Simulation summary

γ-In2Se3 was studied in r2SCAN+rVV10, where its formation energy equals -0.67 eV atom⁻¹. As measured, In2Se3 (hexagonal) has a formation enthalpy of -343 kJ/mol.

orthorhombic CaCd2Cl6 (Pnnm) was studied in r²SCAN, where its formation energy equals -1.81 eV atom⁻¹.

Within HSE06, LaBO3 (Pnma) is found to have a formation energy of -3.22 eV atom⁻¹.

Within HSE06, InGaV2O6 (C2/m) is found to have a formation energy of -2.29 eV atom⁻¹.